Computed values

intermetallic BaMgCu (space group P4/nmm) / DFT (r2SCAN) / resistivity times mean free path, ρλ (along c): 24.11 10⁻¹⁶ Ω m²
hafnium vanadium silicide (HfVSi) (space group P4/nmm) / DFT (r2SCAN) / resistivity times mean free path, ρλ (along c): 32.04 10⁻¹⁶ Ω m²
zirconium molybdenum germanide (ZrMo$_{3}$Ge$_{2}$) (space group I4mm), on the lattice of ZrTi3Ge2 / DFT (PBEsol) / resistivity times mean free path, ρλ (along c): 11.95 10⁻¹⁶ Ω m²
intermetallic WMo$_{5}$ (space group P$\bar{3}$m1) / DFT (PBEsol) / resistivity times mean free path, ρλ (along c): 6.263 10⁻¹⁶ Ω m²
yttrium zirconium antimonide (YZrSb) (space group P4/nmm) / DFT (r2SCAN) / resistivity times mean free path, ρλ (along c): 43.05 10⁻¹⁶ Ω m²
strontium indium aluminum germanide (SrInAlGe$_{2}$) (space group P3m1) / DFT (PBEsol) / resistivity times mean free path, ρλ (along c): 104.2 10⁻¹⁶ Ω m² / Poisson's ratio (Hill average): 0.261 / longitudinal speed of sound in a polycrystal: 4.251 km/s / transverse speed of sound in a polycrystal: 2.418 km/s / elastic Debye temperature: 275.9 K
intermetallic Zr$_{5}$Cd (space group P4/mmm) / DFT (PBEsol) / resistivity times mean free path, ρλ (along c): 20.31 10⁻¹⁶ Ω m² / Poisson's ratio (Hill average): 0.336 / longitudinal speed of sound in a polycrystal: 4.457 km/s / transverse speed of sound in a polycrystal: 2.217 km/s / elastic Debye temperature: 265.2 K
intermetallic W$_{2}$CuPt (space group P4/mmm) / DFT (PBEsol) / resistivity times mean free path, ρλ (along c): 8.807 10⁻¹⁶ Ω m² / Poisson's ratio (Hill average): 0.342
intermetallic BaMgZn$_{2}$Ga$_{2}$ (space group P$\bar{3}$m1) / DFT (r2SCAN) / resistivity times mean free path, ρλ (along c): 19.45 10⁻¹⁶ Ω m²
BaCa2Al (space group P4/mmm), on the lattice of BaCa2Mg / DFT (r2SCAN) / resistivity times mean free path, ρλ (along c): 16.41 10⁻¹⁶ Ω m²
WNi4 (space group I4/m) / DFT (r2SCAN) / resistivity times mean free path, ρλ (along c): 8.682 10⁻¹⁶ Ω m²
intermetallic Ba$_{2}$AuCu (space group P4/mmm) / DFT (r2SCAN) / resistivity times mean free path, ρλ (along c): 12.23 10⁻¹⁶ Ω m²